According to hybrid DFT (HSE06), v(Au)[0] (site 1 of 2) in monoclinic AgAu6Sr2Zn [C2/m, No. 12] (30-atom cell, from the pure elements) (remark: doubtful: it includes the strain energy of another functional's geometry) has a ΔE_f of 0.5 eV.